Calculated properties

According to PBE, In2GaAlSb3As (space group Cm) has an energy of formation of -0.16 eV/atom.

Experiment gives MoC (P-6m2) a formation enthalpy of -8.4 kJ/mol (simple hexagonal, 298 K). According to r²SCAN, WC-type molybdenum monocarbide has an energy of formation of -0.22 eV/atom.

At the r²SCAN level, ZnIn₂Te₂Se₂ (space group #42) shows an energy of formation of -0.61 eV/atom.

At the PBEsol level, HfZrGeTiO₈ (space group #82) shows an energy of formation of -3.00 eV/atom.

According to rev-vdW-DF2, a sheet of SnGeS2 (space group Pmc21) (1 layer) (remark: doubtful: it includes the strain energy of another functional's geometry) has an energy of formation of -0.35 eV/atom.

At the PBE level, ordered Ge₀.₃₇₅Sn₀.₅Si₀.₁₂₅ (space group #8) shows an energy of formation of 0.15 eV/atom.

At the optB88-vdW level, ordered Ta₀.₅Nb₀.₅S₂ (space group #10) (remark: doubtful: it includes the strain energy of another functional's geometry) shows an energy of formation of -1.27 eV/atom.

According to r²SCAN, ScAlO3 (space group R3c) has an energy of formation of -3.54 eV/atom.

At the PET-OMat-S (machine-learned potential) level, ordered Hf₀.₅Zr₀.₅Se₂ (space group #166) shows an energy of formation of -1.00 eV/atom.

At the PBEsol level, YGaAlN₃ (space group #8) shows an energy of formation of -1.06 eV/atom.

At the SevenNet-l3i5+D3(BJ) (machine-learned potential) level, 2H-CuScO2 (space group P63/mmc) shows an energy of formation of -2.38 eV/atom.

At the PBE level, ordered Sn₀.₂₅Si₀.₂₅Ge₀.₅O₂ (space group #2) shows an energy of formation of -1.81 eV/atom.

According to PET-MAD-S 1.6 (machine-learned potential), HfPtSi2 (space group Pmc21) has an energy of formation of -0.57 eV/atom.

At the PBE level, Ga2AlPSb2 (space group P3m1) (remark: doubtful: it includes the strain energy of another functional's geometry) shows an energy of formation of -0.17 eV/atom.

According to SevenNet-l3i5 (machine-learned potential), Cd3HgTeS3 (space group Cm) has an energy of formation of -0.45 eV/atom.

At the PBEsol level, ScNbC2 (space group R-3m) (remark: doubtful: it includes the strain energy of another functional's geometry) shows an energy of formation of -0.68 eV/atom.